We ran ωB97M-V/SMD//B3LYP-D4 on hydrolysis of the Si–N bond in the silicon nitride cluster model SiF₃-NHSiH₃ by water in aqueous solution (associative reaction in pure water with 4 more waters included explicitly) (remark: this method missed its lab check; rough, as its top isn't a saddle; ωB97M-V's Si-N barriers are far below those from measured etch rates) and found that its gas-phase electronic contribution to the activation free energy at 25 °C is -35.8 kJ mol⁻¹, its ΔΔG‡_solv (continuum model, 25 °C) is 2.8 kJ mol⁻¹, its ΔZPE‡ at 25 °C is 7.3 kJ mol⁻¹, its thermal enthalpy contribution to the Gibbs free energy of activation at 25 °C is 0.0 kJ mol⁻¹ and its entropic barrier −TΔS‡ at 25 °C is 48.9 kJ mol⁻¹.
When the band of the bend of CH bonded to two C and Ru (mixed with the C-C stretch of CH bonded to two C and Ru; the highest in wavenumber of 6 such; 2 modes per cell) at the reacting site after the step Si-H* + RuCp2 → Si-Ru(C5H5)* + CpH on Si(100)-(2×1), with one H on each dimer atom (1.2 nm² cell) is calculated with DFT (PBEsol) (remark: not checked against measurements; the product may have lower forms; rough, from few k-points), the IR intensity per cell summed over both in-plane directions is 48 km/mol.
When a surface Si atom (bonded to 4 N; 0.6 Å below the adsorbate-free surface's top heavy atom) beside reacted SF6 (split into F2S (on N) and 4 × F (on Si)) on bare β-Si3N4(0001) (coverage 0.67 per nm²) is calculated with HSE06 ΔSCF on r2SCAN+rVV10 geometries (remark: its lab check passed, but had no case like this; the surface is metastable, as it has a lower form; other products may be lower), the Si 2p3/2 binding energy (referenced to the vacuum level of the adsorbate-free surface, calibrated to one measured line) is 107.62 eV and the binding energy offset of the silicon 2p3/2 photoemission peak from the substrate's own peak is 0.80 eV.
We ran harmonic transition-state theory on r2SCAN+rVV10//rev-vdW-DF2 on c-[CCHCHCHCHCH]* + O* → c-[CCCHCHCHCH]* + OH* on Rh(100) (remark: the same calculation in rev-vdW-DF2 missed its lab check on barriers) and found that its 200 °C forward rate constant per site at unit coverages, log10(k/s⁻¹) is 3.1, its 300 °C forward rate constant per site at unit coverages, log10(k/s⁻¹) is 4.8, its 400 °C forward rate constant per site at unit coverages, log10(k/s⁻¹) is 6.0 and its log10(k_rev/s⁻¹) at 300 °C, per site at unit coverages is 4.5.